DFT results

[r2SCAN on HSE06 geometries] wurtzite ZnO [P63mc], C on O's site, charge -1, spin 1/2, about C1 symmetry, nucleus: O with 4 Zn at 1.95 to 2.03 Å, 3.24 Å from the atom with the most spin, mean of 2 alike (remark: in a test radical the isotropic part was over 25% off the all-electron value): ¹⁷O hyperfine coupling (A_xx + A_yy + A_zz)/3 = -13.5 MHz, anisotropic ¹⁷O hyperfine coupling constant b (A∥ = a + 2b) = -4.12 MHz
[r2SCAN on HSE06 geometries] quartz (silica) [P3_221], point defect Au_Si, charge -2, spin 1/2, about C1 symmetry, nucleus: O with 1 Si at 1.55 Å and 1 Au at 2.38 Å, 2.38 Å from the atom with the most spin (remark: in a test radical the isotropic part was over 25% off the all-electron value): ¹⁷O hyperfine coupling (A_xx + A_yy + A_zz)/3 = -33.0 MHz, anisotropic ¹⁷O hyperfine coupling constant b (A∥ = a + 2b) = -11.5 MHz
[PBEsol on HSE06 geometries] monoclinic gallium oxide, point defect N_i, charge +1, spin 1, about Cs symmetry, nucleus: O with 3 Ga at 1.84 to 1.94 Å, 3.4 Å from the atom with the most spin, mean of 2 alike: ¹⁷O hyperfine coupling (A_xx + A_yy + A_zz)/3 = -4.61 MHz, anisotropic ¹⁷O hyperfine coupling constant b (A∥ = a + 2b) = -2.01 MHz, quadrupolar coupling constant χ of oxygen-17 = 5.57 MHz, ∫(ρ↑ − ρ↓) dV over the atom's Voronoi cell = 0.024 electrons
[DD-PBE0 on HSE06 geometries] corundum (alumina), point defect V_O, charge -1, spin 1/2, about C1 symmetry, nucleus: O with 4 Al at 1.84 to 2.04 Å, 2.04 Å from the atom with the most spin (remark: this charge is never the stable one): ¹⁷O hyperfine coupling (A_xx + A_yy + A_zz)/3 = -50.7 MHz, anisotropic ¹⁷O hyperfine coupling constant b (A∥ = a + 2b) = -5.71 MHz, quadrupolar coupling constant χ of oxygen-17 = 2.75 MHz, ∫(ρ↑ − ρ↓) dV over the atom's Voronoi cell = 0.047 electrons